Computed values

LDA predicts that NiAs-type SnCu (P6_3/mmc, no. 194) (-2% uniaxial strain along [0001]) (remark: doubtful) has a longitudinal stress in uniaxial tension (+) or compression (−) of -3.182 GPa.
PBEsol gives zinc telluride (+1% uniaxial strain along [111]) (remark: doubtful) a longitudinal stress in uniaxial tension (+) or compression (−) of 0.652 GPa.